Simulation summary

According to DFT-PBEsol, the hexagonal La3Pt2In3 (10-10) surface [P-62m, no. 189] (thickness t = 13.5 Å) has a surface energy σ of 1.21 J m⁻². According to DFT-PBEsol, the cubic MgS2 (001) surface [Pa-3, no. 205] (thickness t = 6.1 Å) has a surface energy σ of 0.44 J m⁻². At the DFT-r2SCAN level, the orthorhombic Nb2CN (110) surface [Cmc2_1, no. 36] (thickness t = 8.2 Å) shows a surface energy σ of 2.66 J m⁻². According to DFT-r2SCAN, the rhombohedral PdAuBi6 (11-20) surface [R-3, no. 148] (thickness t = 10.5 Å) has a surface energy σ of 0.45 J m⁻². At the PET-OMat-S (machine-learned potential) level, the (101) surface of MnRh2Al3 [P4/mmm] (11.2 Å film) shows a surface energy σ of 2.14 J m⁻². According to DFT (LDA), the monoclinic MgCdSSe (010) surface [Pm, no. 6] (thickness t = 10.4 Å) (remark: doubtful: it includes the strain energy of another functional's geometry) has a surface energy σ of 0.56 J m⁻². At the DFT-HSE06 level, the tetragonal YCuOSe (100) surface [P4/nmm, no. 129] (thickness t = 7.7 Å) shows a surface energy σ of 0.88 J m⁻². At the DFT-r2SCAN level, the orthorhombic WNiSi (001) surface [Pnma, no. 62] (thickness t = 10.4 Å) shows a surface energy σ of 2.76 J m⁻². According to r2SCAN-L, the orthorhombic V5Mo (100) surface [Cmmm, no. 65] (thickness t = 8.5 Å) (remark: doubtful: it includes the strain energy of another functional's geometry) has a surface energy σ of 2.55 J m⁻². At the PET-OMat-S (machine-learned potential) level, the monoclinic Rb2CdSbH (010) surface [P2_1/m, no. 11] (thickness t = 9.4 Å) shows a surface energy σ of 0.23 J m⁻². According to DFT-HSE06, the monoclinic LiPoO2Br (010) surface [P2_1/m, no. 11] (thickness t = 8.2 Å) has a surface energy σ of 0.33 J m⁻². At the WC level, the hexagonal UHg2 (10-10) surface [P6/mmm, no. 191] (thickness t = 8.8 Å) (remark: doubtful: it includes the strain energy of another functional's geometry) shows a surface energy σ of 1.14 J m⁻². According to SG4, the trigonal Ta2WMoC4 (11-20) surface [P3m1, no. 156] (thickness t = 4.4 Å) (remark: doubtful: it includes the strain energy of another functional's geometry) has a surface energy σ of 3.50 J m⁻². According to DFT-r2SCAN, the (110) surface of MgYScAl [F-43m] (5.0 Å film) has a surface energy σ of 1.20 J m⁻². According to DFT-HSE06, the tetragonal InGaWO6 (100) surface [P-42_1m, no. 113] (thickness t = 4.7 Å) has a surface energy σ of 0.86 J m⁻². At the TM level, the trigonal Y3Ag2Al (10-10) surface [P-3m1, no. 164] (thickness t = 8.7 Å) (remark: doubtful: it includes the strain energy of another functional's geometry) shows a surface energy σ of 1.36 J m⁻².